First-principles data

We ran r2SCAN meta-GGA on V5SiC2 (#140) and found that its field gradient Vzz (Si) is 0.70 ×10²¹ V/m², its field gradient's asymmetry (Si) is 0.00, its field gradient Vzz (C) is 0.82 ×10²¹ V/m² and its field gradient's asymmetry (C) is 0.17.
When RuSrO3 (#11) is calculated with r2SCAN meta-GGA, the field gradient Vzz (Sr) is -5.60 ×10²¹ V/m², the field gradient's asymmetry (Sr) is 0.16, the quadrupole coupling size (Sr) is 41.3 MHz, the highest NQR line (Sr) is 6.87 MHz, the field gradient Vzz (Ru) is 4.27 ×10²¹ V/m² and the field gradient's asymmetry (Ru) is 0.24.
When LaSb3Te6 (#11) is calculated with r²SCAN+rVV10, the field gradient Vzz (La) is -3.40 ×10²¹ V/m², the field gradient's asymmetry (La) is 0.12, the quadrupole coupling size (La) is 17.0 MHz and the highest NQR line (La) is 3.63 MHz.
When Pt4Mg3Sc2 (#12) is calculated with r2SCAN meta-GGA, the field gradient Vzz (Sc) is 2.97 ×10²¹ V/m², the field gradient's asymmetry (Sc) is 0.16, the quadrupole coupling size (Sc) is 15.8 MHz and the highest NQR line (Sc) is 3.38 MHz.
We ran r2SCAN meta-GGA on CuRhLa2As2O2 (#115) and found that its field gradient Vzz (Cu) is 1.95 ×10²¹ V/m², its field gradient's asymmetry (Cu) is 0.00, its quadrupole coupling size (Cu) is 10.4 MHz, its highest NQR line (Cu) is 5.18 MHz, its field gradient Vzz (As) is -1.92 ×10²¹ V/m² and its field gradient's asymmetry (As) is 0.07.
When CoZrHf (#69) is calculated with r2SCAN meta-GGA, the field gradient Vzz (Hf) is 18.4 ×10²¹ V/m², the field gradient's asymmetry (Hf) is 0.82, the quadrupole coupling size (Hf) is 1502 MHz, the highest NQR line (Hf) is 299 MHz, the field gradient Vzz (Zr) is 9.37 ×10²¹ V/m² and the field gradient's asymmetry (Zr) is 0.85.
We ran r2SCAN meta-GGA on Ga2InRhSc3Ge2 (#38) and found that its field gradient Vzz (Ga) is -9.17 ×10²¹ V/m², its field gradient's asymmetry (Ga) is 0.37, its quadrupole coupling size (Ga) is 37.9 MHz, its highest NQR line (Ga) is 19.4 MHz, its field gradient Vzz (Ge) is -8.10 ×10²¹ V/m² and its field gradient's asymmetry (Ge) is 0.07.
We ran r2SCAN meta-GGA on CdLiPS4 (#82) and found that its field gradient Vzz (Li) is 0.033 ×10²¹ V/m², its field gradient's asymmetry (Li) is 0.00, its quadrupole coupling size (Li) is 0.032 MHz, its highest NQR line (Li) is 0.016 MHz, its field gradient Vzz (Cd) is 4.64 ×10²¹ V/m² and its field gradient's asymmetry (Cd) is 0.00.
We ran r2SCAN meta-GGA on Sm2AlGe6 (C2/m) and found that its field gradient Vzz (Al) is -1.07 ×10²¹ V/m², its field gradient's asymmetry (Al) is 0.80, its quadrupole coupling size (Al) is 3.80 MHz and its highest NQR line (Al) is 1.04 MHz.
When Ti2RuGe2 (P4/mbm) is calculated with r2SCAN meta-GGA, the field gradient Vzz (Ti) is -1.75 ×10²¹ V/m², the field gradient's asymmetry (Ti) is 0.94, the quadrupole coupling size (Ti) is 10.5 MHz, the highest NQR line (Ti) is 2.03 MHz, the field gradient Vzz (Ru) is -2.04 ×10²¹ V/m² and the field gradient's asymmetry (Ru) is 0.00.
We ran r2SCAN meta-GGA on Dy2O3 (R-3c) and found that its field gradient Vzz (O) is -0.80 ×10²¹ V/m², its field gradient's asymmetry (O) is 0.28, its quadrupole coupling size (O) is 0.494 MHz and its highest NQR line (O) is 0.146 MHz.
When ZrNCl (R-3m) is calculated with r²SCAN+rVV10, the field gradient Vzz (Zr) is 4.89 ×10²¹ V/m², the field gradient's asymmetry (Zr) is 0.00, the quadrupole coupling size (Zr) is 20.8 MHz, the highest NQR line (Zr) is 6.25 MHz, the field gradient Vzz (N) is -0.60 ×10²¹ V/m² and the field gradient's asymmetry (N) is 0.00.